Simulation summary

| formula | case | theory | remark | result |
|---|---|---|---|---|
| Pt(111)/amorphous ZrO2/Pt(111) stack | mean line of the regular Zr atoms 3 to 5.5 Å from the metal in the amorphous ZrO2 in a stack | r2SCAN ΔSCF | one small model of the interface; the oxide's binding energies are probably too high | shift in Zr 3d core-electron binding energy (CEBE) on going from ZrF4 gas (vacuum-level zero) to the solid (Fermi-level zero) -9.74 eV |
| o-Hf0.5Zr0.5O2(100)/a-Al2O3 heterostructure | mean line of the regular Zr atoms inside the orthorhombic Hf0.5Zr0.5O2 in a stack | HSE06 ΔSCF | one small model of the interface; the alloy is an ordered stand-in | difference of the Zr 3d binding energy from that of gaseous ZrF4 (the solid's counted from the valence band maximum of orthorhombic Hf0.5Zr0.5O2, and the gas's from the vacuum level) -11.95 eV |
| monoclinic ZrO2(010) between TiN(001) electrodes with 5.5 more O per nm² | Zr atom (bonded to 6 O at 2.00 to 2.46 Å and 1 Cl at 2.47 Å; bonded to the added Cl; 3.4 Å into the monoclinic ZrO2(010) from the electrode's outer plane) at Cl on O's site (2.1 Å into the monoclinic ZrO2(010) from the electrode's outer plane) in a stack | r2SCAN ΔSCF | atoms' shifts narrowly missed their lab check; one small model of the interface; a final state screened by an electron from the metal, up to 1 eV under the poorly screened one; the oxide's binding energies are probably too high | shift in Zr 3d core-electron binding energy (CEBE) on going from ZrF4 gas (vacuum-level zero) to the solid (Fermi-level zero) -9.04 eV |
| a-ZrO2/a-SiO2 stack | mean line of the regular Zr atoms inside the amorphous ZrO2 in a stack | PBEsol ΔSCF on HSE06 geometries | one small model of the interface | ΔEB(Zr 3d) relative to ZrF4(g) (solid from E_VBM of a-ZrO2, gas from E_vac) -10.85 eV |
| slab of orthorhombic Hf0.5Zr0.5O2 between the (001) faces of two tungsten electrodes, with a further 6.0 O atoms per square nanometre | Zr atom (bonded to 6 O at 2.02 to 2.16 Å; 3.4 Å from the defect's centre; 3.0 Å into the orthorhombic Hf0.5Zr0.5O2 from the electrode's outer plane that the polarization points towards) at Cl on O's site (1.5 Å into the orthorhombic Hf0.5Zr0.5O2 from the electrode's outer plane that the polarization points towards) in a stack | PBEsol ΔSCF on r2SCAN geometries | atoms' shifts narrowly missed their lab check; one small model of the interface; the stack has a lower, rebuilt form; includes a wider rearrangement of the stack; a final state screened by an electron from the metal, up to 1 eV under the poorly screened one; the oxide's binding energies are probably too high | shift in Zr 3d core-electron binding energy (CEBE) on going from ZrF4 gas (vacuum-level zero) to the solid (Fermi-level zero) -9.51 eV |
| orthorhombic Hf0.5Zr0.5O2 between TiN(111) electrodes with 5.6 more O per nm² | Zr atom (bonded to 1 H at 1.91 Å and 7 O at 2.11 to 2.44 Å; bonded to the added H; 2.8 Å into the orthorhombic Hf0.5Zr0.5O2 from the electrode's outer plane that the polarization points away from) at interstitial H (2.2 Å into the orthorhombic Hf0.5Zr0.5O2 from the electrode's outer plane that the polarization points away from) in a stack | LAK ΔSCF on r2SCAN geometries | atoms' shifts narrowly missed their lab check; one small model of the interface; the oxide has a head-to-head domain wall; a final state screened by an electron from the metal, up to 1 eV under the poorly screened one; the oxide's binding energies are probably too high | shift in Zr 3d core-electron binding energy (CEBE) on going from ZrF4 gas (vacuum-level zero) to the solid (Fermi-level zero) -9.07 eV |
| orthorhombic Hf0.5Zr0.5O2(100) on amorphous SiO2 | mean line of the regular Zr atoms inside the orthorhombic Hf0.5Zr0.5O2 in a stack | HSE06 ΔSCF | one small model of the interface; the alloy is an ordered stand-in | difference of the Zr 3d binding energy from that of gaseous ZrF4 (the solid's counted from the valence band maximum of orthorhombic Hf0.5Zr0.5O2, and the gas's from the vacuum level) -11.93 eV |